First-principles data

* an extra Y atom in amorphous silicon oxycarbide with 9% C and no H, charge 0, mean over cells' lowest sites: r2SCAN meta-GGA (remark: not checked against measurements; the glass is a bond-switching model) solution energy with bulk yttrium as the reference state -0.62 eV, E_sol (ref. free Y atom) -4.73 eV
* reaction NiCp(NO)* → Ni(Cp)* + NO* on Ni-terminated δ-Ni2Si(100) (axes b < a < c) precovered with 2.9 N(CH3)2 per nm², 1.05 nm² cell: harmonic transition-state theory on RPBE//rev-vdW-DF2 (remark: the layer rearranges into a higher form than its reference, and a lower one may exist; an adsorbate's ring lies on the surface, and has nearly left its metal; the barrier may be too high, as the path starts above the reactants' lowest state; may be too fast, as any rise to the separated fragments isn't counted) decadic logarithm of the forward rate coefficient in s⁻¹ at 200 °C 1.6, decadic logarithm of the forward rate coefficient in s⁻¹ at 300 °C 3.6, decadic logarithm of the forward rate coefficient in s⁻¹ at 400 °C 5.0
* MgZnO2 (space group Pmc21), Y on Mg's site, an ordered alloy, with the pure elements as reservoirs: r²SCAN with HSE06 band edges (remark: not checked against measurements) defect formation enthalpy with the Fermi energy at midgap -2.35 eV, favoured charge state with the Fermi energy at the middle of the band gap 1 e
* bare α-Al2O3(0001), O atom (bonded to C and Ti) of intact adsorbed Ti(OiPr)4, coverage 0.73 per nm²: PBEsol ΔSCF on r²SCAN+rVV10 geometries (remark: not checked against measurements) O 1s core-level shift (CLS) vs. O bonded to C and Ti in gas-phase Ti(OiPr)4 -0.08 eV
* SiH3Cl adsorbed on Si-terminated NiSi2(111) precovered with 15.6 Si per nm², 1.15 nm² cell: r²SCAN+rVV10//rev-vdW-DF2 (remark: the same calculation in rev-vdW-DF2 missed its lab check on clean surfaces) adsorbate binding energy (negative = attractive) -0.27 eV, weakening of adsorption relative to the clean surface (positive if weaker) 0.03 eV
* bixbyite indium oxide, point defect Be_{In}, charge 0, spin 1/2, on the In site with 6 O at a mean 2.19 Å, about C1 symmetry, nucleus: In with 6 O at 2.14 to 2.28 Å, 2.25 Å from the atom with the most spin: HSE06 hybrid DFT (remark: a lower, rearranged state exists) e²Qq/h of ¹¹⁵In 176 MHz, asymmetry parameter η 0.80, atomic spin population (Voronoi partitioning) -0.005 electrons, s-orbital spin population in the atom's PAW sphere -0.003 electrons, Np↑ − Np↓ in the atom's PAW sphere -0.005 electrons
* pristine m-HfO₂(1̄11) surface, band of the skeletal bend at N bonded to two C, Hf and Si (mixed with the skeletal bend at Si bonded to two C, N and O; one mode per cell) at the reacting site after the step SiMe2(NMe2)2 → SiMe2(NMe2)* + NMe2*, 1.3 nm² cell: r²SCAN+rVV10 (remark: not checked against measurements; the product may have lower forms) IR intensity per cell from the dynamic dipole normal to the surface 3.0 km/mol
* atomic chlorine incorporated interstitially just below the Si-terminated (011) facet of IrSi, axes b < a < c, 1.3 Cl atoms/nm², most stable site 2.15 to 4.3 Å deep: r²SCAN+rVV10 on rescaled rev-vdW-DF2 geometries (remark: the same calculation in rev-vdW-DF2 missed its lab check on pure metals; a whole plane shifted sideways, so it may depend on the slab's size; metastable, as a structure with a displaced host atom lies lower) ΔE_abs(Cl) vs. HCl(g) − ½ H₂(g) (< 0 exothermic) 4.91 eV, relative energy vs. surface Cl 6.39 eV